Chevrel-phase Mo6SnS8 (+0.8% (10-10) biaxial strain) was studied in GGA-PBE (remark: doubtful), where its density of states within about 0.4 eV of the Fermi energy equals 0.469 states/eV per atom.
Within DFT-LDA, Janus SnSSe (P3m1, trigonal) is found to have an electron band mass of 0.28 m_e.
TaNbN2 (Cm) was studied in GGA-PBE, where its electron band mass equals 0.48 m_e.
Within GLLB-SC, trigonal ordered Ge0.5Si0.5C (P3m1, trigonal) is found to have an electron band mass of 0.33 m_e.
orthorhombic Cs2AuInCl6 (Pmn2_1, orthorhombic) was studied in PBE+D3, where its harmonic average of the effective mass of holes over crystal directions equals 3.896 m_e.
Within PBE+D4, tetragonal MgCuBi (P4/nmm, tetragonal) (remark: doubtful: the cell isn't fully relaxed) is found to have a density of states within about 0.2 eV of the Fermi energy of 0.243 states/eV per atom.
hexagonal ordered Ta0.2Nb0.8N (P-6m2, hexagonal) (+1% axial strain in the [11-20] direction) was studied in r2SCAN meta-GGA (remark: doubtful), where its density of states within about 0.2 eV of the Fermi energy equals 0.064 states/eV per atom.
Within GGA-PBEsol, orthorhombic AgCuHgI4 (P222, orthorhombic) is found to have an electron band mass of 0.19 m_e.
Within HSE06 hybrid DFT, rhombohedral CdFeC2O6 (R-3, rhombohedral) (at the lattice parameters of CaCdC2O6) is found to have a maximum local spin moment of 3.737 μB.
monoclinic Rb2FeAs2O7 (Cc, monoclinic) was studied in PBE+U, where its volume per atom equals 20.7 Å^3/atom.
rhombohedral ReCl6 (R-3, rhombohedral) (-1% axial strain in the [0001] direction) was studied in DFT-LDA (remark: doubtful), where its volume per atom equals 21.2 Å^3/atom.
layered LiRhO2 was studied in GGA-PBEsol, where its bulk elastic modulus equals 130 GPa.
A 2D sheet of TiSeTe (+2% uniaxial strain along the shortest lattice vector) was studied in GGA-PBE (remark: doubtful), where its work function φ equals 5.02 eV.
hexagonal NbMoSe2Te2 (P-6m2, hexagonal) was studied in PBE+D3(BJ), where its calculated density equals 7.470 g/cc, its average distance from each atom to its closest neighbor equals 2.662 Å, its a equals 3.395 Å, its length of lattice vector c equals 13.40 Å and its average distance from the Nb site to its 6 nearest neighbors equals 2.772 Å.
Within PBEsol+SOC, a 2D sheet of HfNbSe4 (remark: doubtful) is found to have a density of states within about 0.2 eV of the Fermi energy of 0.429 states/eV per atom.
Within LAK, Li8HfO6 (R-3) is found to have a theoretical band gap of 6.25 eV.